With rev-vdW-DF2, we obtain for the reaction SiH3Cl* → SiH2Cl* + H* on Si-terminated CoSi2(111) precovered with 2.7 Me-amd per nm² (1.49 nm² cell, Me-amd: N,N'-dimethylacetamidinate) (remark: this method missed its lab check on clean surfaces' barriers; the layer has a lower arrangement that the search missed; any barrier to entering the layer is left out; DFT didn't follow the whole path) a saddle-point energy with respect to the gaseous reactant of -0.26 eV.
With DFT (r2SCAN), we obtain for W-site La in amorphous WSi2 (sample mean, one value per site) (remark: not checked against measurements; a learned potential made the glass) a site-substitution energy against elemental bulk La and W of 1.30 eV.
Calculations on a H_i center in ZnTe (net spin moment: 1 μB for charge 0, 0 μB for charge -1) with HISS (remark: one charge is never the lowest (negative U)) yield a mass-weighted atomic displacement between the relaxed 0 and -1 charge states of 14.45 amu^½ Å and a maximum atomic displacement between charge states 0 and -1 of 2.40 Å.
Calculations on the recoil ejection of F from the surface of MgO(100) with 2 F substituted for each O at 2.8 per nm², from the bare surface (1.41 nm² slab at 0 K, F launched at 17.41 eV along the outward normal from 2.01 Å below the top atom, 4 bonds to substrate Mg, single run) with r2SCAN molecular dynamics yield a backward pull on the F atom 37.01 fs into the trajectory of 1.57 eV/Å, a backward pull on the F atom 44.47 fs into the trajectory of 1.19 eV/Å, a backward pull on the F atom 53.44 fs into the trajectory of 0.63 eV/Å and a backward pull on the F atom 61.58 fs into the trajectory of 0.44 eV/Å.
With PBEsol ΔSCF on r2SCAN+rVV10 geometries, we obtain for an N atom (bonded to 3 C; one of 2 alike) of intact adsorbed 1,3-dimethylimidazol-2-ylidene on OH-terminated m-ZrO2(-111) (4.5 bridging OH nm⁻²) (coverage 0.75 × 10¹⁴ cm⁻²) (remark: its lab check passed, but had no case like this; a bond of the surface opens) a N 1s binding energy (referenced to the vacuum level of the adsorbate-free surface, calibrated to one measured line) of 405.90 eV.
With HSE06 on r2SCAN geometries, we obtain for an O atom (bonded to 1 In and 3 Zn at 1.91 to 2.17 Å) in In-Zn-O in the amorphous phase (In:Zn at. ratio 1:3) (pristine, quenched model 7) (remark: such values missed their lab check; a learned potential made the glass) a nuclear quadrupole coupling constant C_Q of ¹⁷O of 2.06 MHz.
With binary-encounter-Bethe (BEB) theory on Hartree-Fock orbitals with an ωB97M-V threshold, we obtain for gaseous P(SiH3)3 (name: tris(silyl)phosphine) (remark: this method missed its lab check) a maximum total electron-impact ionization cross section of 16.5 Å².
With r2SCAN with half a core hole, we obtain for an O atom (neighbours Ga at 2.01 Å (which has 4 O), Zn at 2.05 Å (4 O), Zn at 2.06 Å (4 O), In at 2.23 Å (6 O); 2.28 Å from the defect) at an O vacancy (charge +2; the missing O was bonded to 2 Ga and 2 Zn; nearest metals Ga at 1.7 Å, Zn at 2.1 Å, Ga at 2.5 Å, Zn at 2.7 Å and Ga at 3.1 Å) in underdense amorphous InGaZnO4 of density 4.75 g/cm³ (1 eV line broadening, absolute energy scale set by the measured peak of ZnO) (remark: not checked against measurements; a learned potential made the glass; includes a lasting rearrangement of the glass) an O K-edge XANES peak height (absolute cross section, peak 1 of 2) of 1.08 Mb and an O K-edge XANES peak height (absolute cross section, 2nd of 2 peaks) of 1.18 Mb.